{"compound": "(110) VPtGa surface", "space_group": "I4mm", "system": "5.9 Å film", "method": "PBEsol", "surface energy per unit area [J/m2]": 2.01}
{"compound": "(0001) hexagonal K3Bi surface", "space_group": "P63/mmc", "system": "21.7 Å film", "method": "PET-OMAD-S (machine-learned potential)", "surface energy per unit area [J/m2]": 0.17}